Calculated properties

Compound, Case, Theory, Remark, Result
amorphous indium gallium zinc oxide with an atomic ratio of In:Ga:Zn = 10:1:1, "In atom (bonded to 6 O at 2.01 to 2.56 Å), pristine structure from quench run 7", LAK on r²SCAN geometries, "such values missed their lab check, which had only other elements; a learned potential made the glass", C_Q (e²qQ/h) of ¹¹⁵In -335 MHz
amorphous In-Zn oxide (In:Zn = 2:1), "In atom (with a share of the trapped electrons; neighbours O at 2.18, 2.18 and 2.21 Å; nearest metal Zn at 2.76 Å; 2.22 Å from the defect) at an O vacancy (charge 0; the missing O was bonded to 1 In and 3 Zn; nearest metals Zn at 1.9 Å, In at 2.2 Å, Zn at 2.3 Å, Zn at 2.3 Å and In at 3.3 Å)", LAK on r²SCAN geometries, "such values missed their lab check, which had only other elements; a learned potential made the glass; includes a lasting rearrangement of the glass", C_Q (e²qQ/h) of ¹¹⁵In -256 MHz; electric-field-gradient (EFG) asymmetry η 0.68
amorphous indium zinc oxide with an atomic In:Zn ratio of 5:1, "In atom (bonded to 5 O; 3.85 Å from the defect) at an O vacancy with one H 2.8 Å away (charge -1; as H on metal; the missing O was bonded to 3 In; the metals nearest to the vacant site are In at 1.5 Å, In at 1.9 Å, In at 2.3 Å, In at 2.8 Å and In at 3.4 Å)", LAK on r²SCAN geometries, "such values missed their lab check, which had only other elements; a learned potential made the glass; metals trap two of the electrons, and in HSE06 such forms are almost never as stable as charge +1", C_Q (e²qQ/h) of ¹¹⁵In 84 MHz
a-In2O3, "In atom (bonded to 5 O; 2.33 Å from the defect) at an O vacancy with one H 3.3 Å away (charge -1; as H on metal; the missing O was bonded to 3 In; the metals nearest to the vacant site are In at 1.4 Å, In at 1.9 Å, In at 2.3 Å, In at 3.1 Å and In at 3.8 Å)", HSE06 on r²SCAN geometries, "such values missed their lab check, which had only other elements; a learned potential made the glass; metals trap two of the electrons, and in HSE06 such forms are almost never as stable as charge +1", C_Q (e²qQ/h) of ¹¹⁵In -242 MHz
amorphous indium gallium zinc oxide with an atomic ratio of In:Ga:Zn = 3:1:1, "In atom (neighbours O at 2.06, 2.13, 2.13, 2.14 and 2.23 Å; nearest metal In at 3.14 Å; 2.22 Å from the defect) at an O vacancy (charge +2; the missing O was bonded to 2 In and 1 Ga; nearest metals Ga at 2.1 Å, In at 2.2 Å, In at 2.3 Å, In at 3.1 Å and Zn at 3.4 Å)", HSE06 on r²SCAN geometries, "such values missed their lab check, which had only other elements; a learned potential made the glass", C_Q (e²qQ/h) of ¹¹⁵In 313 MHz; electric-field-gradient (EFG) asymmetry η 0.74
amorphous In-Ga-Zn oxide (In:Ga:Zn = 1:1:2), "In atom (bonded to 6 O at 2.07 to 2.28 Å), defect-free, quenched sample 7", LAK on r²SCAN geometries, "such values missed their lab check, which had only other elements; a learned potential made the glass", C_Q (e²qQ/h) of ¹¹⁵In 169 MHz
amorphous In-Ga-Zn oxide (In:Ga:Zn = 2:1:1), "In atom (bonded to 6 O; 2.50 Å from the defect) at interstitial H (charge +1; as a hydroxyl; nearest metals In at 2.5 Å, In at 2.5 Å, Ga at 2.5 Å, Ga at 2.5 Å and In at 2.9 Å)", LAK on r²SCAN geometries, "such values missed their lab check, which had only other elements; a learned potential made the glass", C_Q (e²qQ/h) of ¹¹⁵In 299 MHz
amorphous indium gallium oxide with an atomic In:Ga ratio of 2:1, "In atom (bonded to 6 O; 2.93 Å from the defect) at interstitial H (charge -1; as H on metal; nearest metals In at 1.7 Å, In at 2.7 Å, In at 2.9 Å, In at 3.3 Å and In at 3.4 Å)", r²SCAN, "such values missed their lab check, which had only other elements; a learned potential made the glass; usually not the lowest form at this charge; includes a lasting rearrangement of the glass", C_Q (e²qQ/h) of ¹¹⁵In 127 MHz; electric-field-gradient (EFG) asymmetry η 0.51
amorphous indium gallium zinc oxide with an atomic ratio of In:Ga:Zn = 3:2:1, "In atom (bonded to 5 O; to 6 O without the defect; 2.94 Å from the defect) at interstitial H (charge -1; as a hydroxyl; nearest metals Ga at 2.3 Å, In at 2.5 Å, Ga at 2.5 Å, In at 2.6 Å and In at 2.9 Å)", LAK on r²SCAN geometries, "such values missed their lab check, which had only other elements; a learned potential made the glass; metals trap two of the electrons, and in HSE06 such forms are almost never as stable as charge +1; includes a lasting rearrangement of the glass", C_Q (e²qQ/h) of ¹¹⁵In -207 MHz
amorphous indium gallium oxide with an atomic In:Ga ratio of 1:1, "In atom (bonded to 5 O; 3.94 Å from the defect) at an O vacancy holding one H (charge -1; as H on metal; the missing O was bonded to 1 In and 2 Ga; nearest metals Ga at 1.6 Å, Ga at 1.6 Å, In at 2.3 Å, In at 3.4 Å and Ga at 3.6 Å)", r²SCAN, "such values missed their lab check, which had only other elements; a learned potential made the glass; metals trap two of the electrons, and in HSE06 such forms are almost never as stable as charge +1", C_Q (e²qQ/h) of ¹¹⁵In -309 MHz; electric-field-gradient (EFG) asymmetry η 0.59
amorphous indium gallium zinc oxide with an atomic ratio of In:Ga:Zn = 2:3:1, "In atom (bonded to 5 O and 1 H; to 6 O without the defect; 2.33 Å from the defect) at an O vacancy holding one H (charge +1; as H on metal; the missing O was bonded to 1 In, 2 Ga and 1 Zn; nearest metals Ga at 2.0 Å, Zn at 2.1 Å, In at 2.3 Å, Ga at 2.4 Å and Ga at 3.4 Å)", r²SCAN, "such values missed their lab check, which had only other elements; a learned potential made the glass; includes a lasting rearrangement of the glass", C_Q (e²qQ/h) of ¹¹⁵In 337 MHz; electric-field-gradient (EFG) asymmetry η 0.44
amorphous indium zinc oxide with an atomic In:Zn ratio of 1:3, "In atom (bonded to 6 O; 2.60 Å from the defect) at interstitial H (charge +1; as a hydroxyl; nearest metals Zn at 2.4 Å, Zn at 2.4 Å, Zn at 2.6 Å, In at 2.6 Å and In at 2.9 Å)", r²SCAN, "such values missed their lab check, which had only other elements; a learned potential made the glass", C_Q (e²qQ/h) of ¹¹⁵In -165 MHz; electric-field-gradient (EFG) asymmetry η 0.88